[transition-state theory on rev-vdW-DF2//r2SCAN+rVV10] Si(110):H with one Si–H bond per top-layer atom, reaction Ru(dmbd)(CO)3 → Ru(dmbd)(CO)2* + CO (Ru(dmbd)(CO)3 = tricarbonyl(2,3-dimethylbutadiene)ruthenium), A = 1.25 nm², P = 10 Pa (remark: this method missed its lab check on sticking probabilities): Arrhenius activation energy E_a with the adsorbed state as initial state, T = 250 °C = 1.58 eV, log10[k(250 °C)/s⁻¹] for the adsorbed precursor state reacting = -1.9, log10 k_r (reverse reaction, k_r in s⁻¹) at 250 °C = 8.0, log10 of the reactive sticking coefficient at 250 °C = -16.4
[transition-state theory on optB88-vdW//r2SCAN+rVV10] amorphous Ta2O5 with 4.7 OH per nm², carrying the product of O-H* + Mo(C6H6)2 → O-Mo(C6H6)(C6H6·H)*, reaction Mo(C6H6)(C6H6·H)* + H2 → Mo(C6H6·H)(H2)* + C6H6 (with the co-reactant's H-H bond parted), 1.27 nm² cell, gas at 10 Pa (remark: not checked against measurements; a lower path may exist; from a constrained structure, not a true saddle; one patch of a glass that a learned potential made; the slab has a lower form; with estimated vibrations): Arrhenius activation energy E_a with the adsorbed state as initial state, T = 250 °C = 0.98 eV, log10[k(250 °C)/s⁻¹] for the adsorbed precursor state reacting = 2.1, log10 of the reactive sticking coefficient at 250 °C = -10.4
[transition-state theory on optB88-vdW//r2SCAN+rVV10] bare Pt(111), reaction Hf(NMe2)4 → C8H23HfN4* + H* (by C-H scission; Hf(NMe2)4 = tetrakis(dimethylamido)hafnium) at a full inhibitor layer of acetic acid (bound by AcOH → C2H3O2* + ½ H2; 7.2 per nm²), less one molecule per cell,, 1.67 nm² cell, gas at 10 Pa (remark: not checked against measurements; from a constrained structure, not a true saddle; with estimated vibrations): Arrhenius activation energy E_a with the adsorbed state as initial state, T = 250 °C = 1.60 eV, log10[k(250 °C)/s⁻¹] for the adsorbed precursor state reacting = -2.3, log10 of the reactive sticking coefficient at 250 °C = -10.3
[transition-state theory on r2SCAN+rVV10] aminated m-HfO2(001) with 3.8 bridging NH2/nm² and 3.8 bridging OH/nm², reaction O-H* + Ru(EtCp)2 → O-Ru(EtCp)* + EtCpH (Ru(EtCp)2 = bis(ethylcyclopentadienyl)ruthenium), A = 1.06 nm², P = 10 Pa (remark: this method missed its lab check on sticking probabilities; a higher saddle may lie on the way; crowded by its periodic images; the slab has a lower form): Arrhenius activation energy E_a with the adsorbed state as initial state, T = 250 °C = 2.22 eV, log10 of the prefactor of the reaction from the adsorbed state in s⁻¹ at 250 °C = 13.2, log10[k(250 °C)/s⁻¹] for the adsorbed precursor state reacting = -8.2, log10 k_r (reverse reaction, k_r in s⁻¹) at 250 °C = 6.8, log10 of the reactive sticking coefficient at 250 °C = -17.6
[transition-state theory on rev-vdW-DF2//r2SCAN+rVV10] amorphous Si3N4 surface with 4.3 NH2 nm⁻² and 4.3 NH nm⁻², reaction N-H* + Hf(NMe2)4 → N-Hf(NMe2)3* + HNMe2 (Hf(NMe2)4 = tetrakis(dimethylamido)hafnium) at a full inhibitor layer of pinacolborane (bound by HBpin + H* → BC6H12O2* + H2; 1.7 per nm²), A = 1.16 nm², P = 10 Pa (remark: not checked against measurements; its edge-sharing tetrahedra may be unusually reactive; one patch of a glass that a learned potential made; the slab has a lower form; with estimated vibrations): Arrhenius activation energy E_a with the adsorbed state as initial state, T = 250 °C = 1.61 eV, log10[k(250 °C)/s⁻¹] for the adsorbed precursor state reacting = -8.5, log10 k_r (reverse reaction, k_r in s⁻¹) at 250 °C = 10.9, log10 of the reactive sticking coefficient at 250 °C = -21.5
[transition-state theory on rev-vdW-DF2//r2SCAN+rVV10] TiN(100) (clean surface), reaction Ru(EtCp)2 → C14H17Ru* + H* (by C-H scission, on the surface's metal atoms; Ru(EtCp)2 = bis(ethylcyclopentadienyl)ruthenium) at a full inhibitor layer of CF3C2H4SH (bound by CF3C2H4SH → C3H4SF3* + ½ H2; 5.6 per nm²), A = 1.78 nm², P = 10 Pa (remark: not checked against measurements; from a constrained structure, not a true saddle; with estimated vibrations): Arrhenius activation energy E_a with the adsorbed state as initial state, T = 250 °C = 6.82 eV, log10[k(250 °C)/s⁻¹] for the adsorbed precursor state reacting = -52.2, log10 of the reactive sticking coefficient at 250 °C = -65.4
[transition-state theory on optB88-vdW//r2SCAN+rVV10] a-SiO2 with an OH site density of 4.1 sites/nm², reaction [C6H5O]* + MoCl5 → Cl* + [C6H5O]MoCl4 at a full inhibitor layer of phenol (bound by phenol + OH* → C6H5O* + H2O; 4.1 per nm²), less one molecule per cell,, A = 1.45 nm², P = 10 Pa (remark: not checked against measurements; an unconfirmed saddle; one patch of a glass that a learned potential made; the slab has a lower form; with estimated vibrations): Arrhenius activation energy E_a with the adsorbed state as initial state, T = 400 °C = 1.49 eV, log10[k(400 °C)/s⁻¹] for the adsorbed precursor state reacting = 0.2, log10 k_r (reverse reaction, k_r in s⁻¹) at 400 °C = 2.7, log10 of the reactive sticking coefficient at 400 °C = -10.9
[transition-state theory on rev-vdW-DF2//r2SCAN+rVV10] bare TiC(100), reaction MoOCl4 → MoOCl3* + Cl*, 1.21 nm² cell, gas at 10 Pa (remark: this method missed its lab check on sticking probabilities): Arrhenius activation energy E_a with the adsorbed state as initial state, T = 250 °C = 0.62 eV, log10[k(250 °C)/s⁻¹] for the adsorbed precursor state reacting = 6.9, log10 k_r (reverse reaction, k_r in s⁻¹) at 250 °C = 5.5, log₁₀ of the forward reaction rate per surface site (s⁻¹) at 250 °C, back reaction ignored = 4.2
[transition-state theory on r2SCAN+rVV10] AlN(0001), with NH2 on three in four of the top Al atoms and NH3 on the rest, carrying the product of Mo(C6H6)2 → Mo(C6H6)* + C6H6, reaction Mo(C6H6)* + H2 → Mo(H2)* + C6H6 (with the co-reactant's H-H bond parted), A = 1.00 nm², P = 10 Pa (remark: not checked against measurements; a lower path may exist; from a constrained structure, not a true saddle; its electronic state is in doubt; the polar slab has an unscreened field; the precursor's own reaction is doubtful; with estimated vibrations): Arrhenius activation energy E_a with the adsorbed state as initial state, T = 250 °C = 1.16 eV, log10 of the prefactor of the reaction from the adsorbed state in s⁻¹ at 250 °C = 10.0, log10[k(250 °C)/s⁻¹] for the adsorbed precursor state reacting = -1.2, log10 of the reactive sticking coefficient at 250 °C = -12.9
[transition-state theory on ωB97M-V//r2SCAN+rVV10] a-TiO2 (4.1 OH/nm²) bearing O-MoOCl3* from O-H* + MoOCl4 → O-MoOCl3* + HCl, reaction MoOCl3* + H2 → MoHOCl2* + HCl, A = 1.46 nm², P = 10 Pa (remark: not checked against measurements; an unconfirmed saddle; one patch of a glass that a learned potential made; with estimated vibrations): Arrhenius activation energy E_a with the adsorbed state as initial state, T = 250 °C = 0.90 eV, log10[k(250 °C)/s⁻¹] for the adsorbed precursor state reacting = 2.7, log10 k_r (reverse reaction, k_r in s⁻¹) at 250 °C = 8.9, log10 of the reactive sticking coefficient at 250 °C = -9.9
[transition-state theory on rev-vdW-DF2//r2SCAN+rVV10] bare Cu(111), reaction CoCp(CO)2 → Co(C5H5)(CO)* + CO* (CoCp(CO)2 = dicarbonyl(cyclopentadienyl)cobalt) at a full inhibitor layer of acetylacetone (enol) (bound by Hacac → C5H7O2* + ½ H2; 2.7 per nm²), less one molecule per cell,, 1.48 nm² cell, gas at 10 Pa (remark: not checked against measurements; an unconfirmed saddle; the inhibitors move aside, over an unknown barrier; with estimated vibrations): Arrhenius activation energy E_a with the adsorbed state as initial state, T = 250 °C = 0.30 eV, log10[k(250 °C)/s⁻¹] for the adsorbed precursor state reacting = 10.2, log10 k_r (reverse reaction, k_r in s⁻¹) at 250 °C = 9.6, log₁₀ of the forward reaction rate per surface site (s⁻¹) at 250 °C, back reaction ignored = 4.2
[transition-state theory on rev-vdW-DF2//r2SCAN+rVV10] bare TiSi2 (C54) (001), reaction Ru(PhEt)(Et-chd) → C16H21Ru* + H* (by C-H scission, with further changes of bonds; Ru(PhEt)(Et-chd) = (1-ethyl-1,4-cyclohexadiene)(ethylbenzene)ruthenium), A = 1.57 nm², P = 10 Pa (remark: this method missed its lab check on sticking probabilities; a lower path may exist; crowded by its periodic images; other bonds change too; the adsorbed molecule has a nearly broken bond; the slab has a lower form): Arrhenius activation energy E_a with the adsorbed state as initial state, T = 250 °C = 0.52 eV, log10[k(250 °C)/s⁻¹] for the adsorbed precursor state reacting = 7.0